Simulation summary

Compound & Space group & Method & Result \\
\hline
SrCaZnBi$_{2}$ & Cmc2$_{1}$, #36 & r²SCAN+rVV10 & distance to the next valence band 0.06 eV \\
Sr$_{6}$InAl & I4/mmm, #139 & DFT (r2SCAN) & volume 44.0 Å³/atom \\
Y$_{2}$MgPt$_{4}$Si$_{3}$ & P$\bar{4}$m2, #115 & DFT (r2SCAN) & formation energy -1.12 eV/atom \\
CsFePO$_{4}$·6H$_{2}$O & Imm2, #44 & r²SCAN+U & electron density of states mass 0.33 m_e; effective density of conduction states at 300 K 4.7e+18 per cm³; distance to the next conduction band of its spin 0.30 eV; distance to the conduction bottom of the other spin 0.08 eV; hole density of states mass 24 m_e; effective density of valence states at 300 K 2.9e+21 per cm³ \\